DFT results

optB88-vdW//r2SCAN+rVV10 predicts that the reaction AlMe2(OiPr) → C5H12AlO* + H* (by C-H scission; AlMe2(OiPr) = isopropoxodimethylaluminium) on bare molybdenum(110) (supercell area of 1.12 nm²) (remark: r2SCAN+rVV10 missed its lab check on barriers; a lower path may exist; other bonds change too) has a barrier height measured from the adsorbed state of 0.37 eV, a TS energy relative to separated reactants of -2.13 eV and a highest barrier measured from an on-path minimum of 0.51 eV.
r2SCAN predicts that wurtzite GaN containing 33.3 at.% lanthanum relative to total cations ((0001) film, -1% biaxial strain, one Ga₃₂La₁₆N₄₈ SQS) (remark: not checked against measurements) has a longitudinal sound velocity v33^D of 5.88 km s⁻¹.
r2SCAN predicts that O_i near the a-SiO₂/a-InGaZnO₄ interface (6.2 Å into the amorphous InGaZnO4 from interface 2, bonded to 1 In + 1 O + 1 Zn at charge +2, bonded to 2 Ga + 1 In + 1 Zn at charge -2, Fermi level at the VBM of amorphous InGaZnO4, against O2 molecules) (remark: one site in one model; the defect moves or rebonds away from this site; not checked against measurements) has a defect formation energy E_f for q = 0 of 1.12 eV.
B2GP-PLYP-D3(BJ)//ωB97X-D3(BJ) gives the dissociative attachment process e + CF₂Br₂ → Br⁻ + CF₂Br in the gas phase (remark: not checked against measurements) a reaction threshold energy from thermochemistry at 0 K of -0.59 eV.
transition-state theory on PBEsol with r2SCAN+rVV10's prefactor gives one adsorbed Ir atom at a B-type step (triangular microfacet) of Ir(111) with an alternating Ir–Ag step edge (remark: the same calculation in r2SCAN+rVV10 missed its lab check on barriers; the adatom is metastable, as it's lower once it enters or rearranges the surface; the added element's arrangement is assumed) a terrace hopping rate per path at 25 °C of 18000 s⁻¹, a terrace hopping rate per path at 100 °C of 790000 s⁻¹, a terrace hopping rate per path at 250 °C of 5.8e+07 s⁻¹ and a terrace hopping rate per path at 400 °C of 6.2e+08 s⁻¹.
r2SCAN+rVV10 gives the etch step (*N)3Si(OH) + H2O(g) → (*N)2Si(OH)2 + *NH (H2O breaking the Si-N back bond, with a neighbouring group of the surface as the proton's relay) on amorphous Si3N4 with 4.3 NH2 and 4.3 NH per nm² (at the Si that starts bonded to O at 1.65, N at 1.74, N at 1.75 and N at 1.77 Å, whose 1.75 Å bond breaks, 1.16 nm² cell) (remark: one patch of a glass that a learned potential made; one site of one small amorphous model; the surface is metastable, as it has a lower form) a highest occupied level of the slab relative to the vacuum level before reaction of -4.68 eV and a vacuum-aligned LUMO level of the starting slab of -0.86 eV.
harmonic transition-state theory on rev-vdW-DF2 gives the dissociation of adsorbed Al(CH₃)₂BrCl into adsorbed Al(CH₃)BrCl and CH₃ on the Al-terminated Al₃Ti(110) surface (remark: this method missed its lab check on barriers) a decadic logarithm of the forward rate coefficient in s⁻¹ at 200 °C of 2.2, a decadic logarithm of the forward rate coefficient in s⁻¹ at 300 °C of 3.8, a decadic logarithm of the forward rate coefficient in s⁻¹ at 400 °C of 5.0 and a 300 °C reverse rate constant per site at unit coverages, log10(k/s⁻¹) of 0.3.
PBE0-D3(BJ) predicts that the gas-phase reaction [RuCp(CO)2]2 → 2 RuCp(CO)2 (remark: not checked against measurements) has a reaction enthalpy for dissociation at 298 K of 208.7 kJ/mol and a ΔS(298 K, 1 bar) for the reaction of 214 J/(mol K).
r2SCAN+rVV10 predicts that the reaction MoCp2H2 → MoH(C5H5)2* + H* (MoCp2H2 = bis(cyclopentadienyl)dihydridomolybdenum) on bare platinum(111) (supercell area of 1.07 nm²) (remark: this method missed its lab check on barriers; its electronic state is in doubt; the adsorbed molecule has a nearly broken bond) has a barrier height measured from the adsorbed state of 1.04 eV.
PBE0-D3(BJ)//ωB97X-D3(BJ) predicts that the gas-phase dissociative electron attachment e⁻ + CrO2H(OiPr) → CrO2(OiPr)⁻ + H (remark: not checked against measurements; the double hybrid and the other functionals disagree) has a reaction threshold energy from thermochemistry at 0 K of -0.47 eV.
harmonic transition-state theory on optB88-vdW//rev-vdW-DF2 gives the reaction Ti(cyclo[CCHCHCHCH])(Cp)* → Ti(Cp)* + cyclo[CCHCHCHCH]* on Si-terminated C49-TiSi2(021) (axes a < c < b) (remark: the same calculation in rev-vdW-DF2 missed its lab check on barriers; the surface itself rearranges) a decadic logarithm of the forward rate coefficient in s⁻¹ at 200 °C of 2.2, a decadic logarithm of the forward rate coefficient in s⁻¹ at 300 °C of 4.2, a decadic logarithm of the forward rate coefficient in s⁻¹ at 400 °C of 5.5 and a 300 °C reverse rate constant per site at unit coverages, log10(k/s⁻¹) of 6.2.
rev-vdW-DF2 predicts that CH₃C(ads) → CH₂C(ads) + H(ads) on the Ru(0001) surface has a d(C–H) at the transition state for the bond being cleaved of 1.61 Å, a magnitude of the imaginary frequency at the transition state in the rigid-slab approximation of 849 cm^-1, a net charge on the adsorbate at the saddle point (Bader partitioning) of -0.50 e and a ZPE difference between transition state and initial state of -0.12 eV.
ωB97M-V//r2SCAN+rVV10 with a CCSD(T) cluster correction gives the etch step (*Si)2(*SiH)Si(OH) + H2O(g) → (*Si)2Si(OH)2 + *SiH2 (H2O breaking the Si-Si dimer bond) on Si(100)-(2×1):H,OH in which every dimer carries one OH and one H and every OH sits on the same side of the row (cell area 1.18 nm²) (remark: not checked against measurements) an adsorption energy of the unreacted molecule (negative = exothermic) of -0.60 eV and an energy change from the separated reactants to the product of -1.03 eV.
HISS predicts that normal O site near the interface of an amorphous HfO₂ film on amorphous In₃GaZn₂O₈ (0.5 Å into the amorphous In3GaZn2O8 from interface 1, total charge +1, reaction: O-H → H on another O, sought towards the channel's middle) (remark: one path at one site in one model; the reactants have a lower arrangement; not checked against measurements) has a forward activation energy of 0.27 eV and an energy of the final state relative to the initial state of -0.55 eV.
DD-r2SCAN predicts that a N–Sn defect pair (N_O–Sn_In) in InGaZnO₄ (indium gallium zinc oxide) [P2/m] (cation-ordered supercell, global-minimum configuration found per charge state) (remark: not checked against measurements) has an algebraically smallest eigenvalue of Pij, the elastic dipole tensor, in the 0 charge state (positive if the crystal expands) of -1.8 eV, an intermediate principal elastic dipole component, charge 0 (sign convention: positive = expansive) of -1.7 eV and an elastic dipole tensor, max. principal value (q = 0, > 0 for expansion) of 1.3 eV.
optB86b-vdW on r2SCAN geometries predicts that vacancy-mediated migration of Sn in Ta₂N (tantalum heminitride) [P-31m] (occupying the Ta lattice site, associated with a missing Ta atom) (remark: not checked against measurements; the host rearranges differently round the pair and the lone vacancy) has a solute–vacancy binding enthalpy at 0 K (positive when the pair is bound) of 0.79 eV.
r2SCAN-D4//ωB97X-D3(BJ) predicts that the TiCl(NH₂)₂ + NH₂ dissociation channel of the isolated TiCl(NH₂)₃ molecule (remark: not checked against measurements) has a D_0 of 3.61 eV.
rev-vdW-DF2 predicts that atomic C overlayer on the Al-Ir co-terminated (110) face of IrAl (A = 1.02 nm²) (remark: not checked against measurements; the surface itself rearranges; at best metastable in rev-vdW-DF2) has an E_f per adsorbate at 7.8 nm⁻² (average, referenced to CH₄(g) and H₂(g)) of 3.01 eV.
r2SCAN-D4//ωB97X-D3(BJ) gives gaseous MoCpCl(CO)⁺ (doublet, cation of: carbonylchloro(cyclopentadienyl)molybdenum) (remark: a ground state's spin is unsure) a quartet–doublet electronic energy gap (EQ − ED) of 0.27 eV.
r2SCAN+rVV10 predicts that the band of the Si-O stretch of OH bonded to Si (mixed with the motion of the slab's own bonds; bend of OH bonded to Si; one mode per cell) at the reacting site after the step O-H* + Si2Cl6 → O-Si(SiCl3)Cl2* + HCl (SiCl3 = trichlorosilyl) on a-SiO₂ terminated by OH at an areal density of 4.1 nm⁻² (simulation cell of 1.5 nm²) (remark: such values missed their lab check in r2SCAN+rVV10; one small patch, and a learned potential made the glass; the product may have lower forms; less sure, as it couples to atoms that were held) has a harmonic wavenumber of 949 cm^-1 and a harmonic vibrational frequency upon H-to-D isotopic substitution of 924 cm^-1.
ωB97X-D3(BJ) predicts that gaseous tBu-dad⁺ (doublet, cation of: 1,4-di-tert-butyl-1,4-diazabutadiene) (remark: the ion is at best metastable) has a r_min(C–H bond) of 1.098 Å, a greatest internuclear distance among the carbon–hydrogen bonds of 1.106 Å, a minimum C-C bond length of 1.507 Å, a longest C–C bond of 1.545 Å, a r_min(C–N bond) of 1.239 Å and a greatest internuclear distance among the carbon–nitrogen bonds of 1.475 Å.
optB86b-vdW gives a van der Waals stack of two identically oriented H-MoTe₂ monolayers arranged as AbA BcB (under +1% biaxial strain, stacking listed bottom to top, anions in uppercase) (remark: not checked against measurements; sensitive to the choice of valence shells) an interlayer gap Δz between the interfacial atomic planes of 3.418 Å.
DD-r2SCAN predicts that an interstitial Ni atom (Niᵢ) in wurtzite gallium mononitride (overall spin moment 2 μB when the defect charge is +2, 1 μB when it is +1) (remark: one vibration describes it poorly; such values missed their lab check) has an electron–phonon coupling strength (Huang–Rhys factor) in charge state +2, from the geometry of charge state +1 of 50, an effective mode energy in charge state +2, one-dimensional +2/+1 configuration coordinate of 21 meV, an electron–phonon coupling strength (Huang–Rhys factor) in charge state +1, from the geometry of charge state +2 of 43, an effective mode energy in charge state +1, one-dimensional +2/+1 configuration coordinate of 18 meV, a luminescence band width at 0 K for capture of an electron by the defect with charge +2 of 0.34 eV and a photoluminescence linewidth at 0 K for recombination of a valence-band hole with the defect in charge state +1 of 0.36 eV.
HSE06 predicts that a Mg-on-Si substitution (Mg_Si) in zincblende carborundum (lowest-energy structure taken separately for each charge) (remark: not checked against measurements) has a CTL (-1/-2) referenced to the valence band edge, cell volume changed hydrostatically by -1.5% of 1.280 eV, a CTL (-1/-2) referenced to the valence band edge, cell volume changed hydrostatically by +1.5% of 1.265 eV, a defect level (-1/-2) above Ev with -2% biaxial strain in the (001) plane, in the energetically preferred orientation of 1.223 eV, a defect level (-1/-2) above Ev with +2% biaxial strain in the (001) plane, in the energetically preferred orientation of 1.122 eV, a (-1/-2) charge transition level above the VBM at -1% strain under uniaxial stress along [110], most favorable defect orientation of 1.233 eV and a (-1/-2) charge transition level above the VBM at +1% strain under uniaxial stress along [110], most favorable defect orientation of 1.248 eV.